At the r²SCAN+U level, CsCr2F6 (F222) shows an average volume per atom of 18.4 Å3/atom.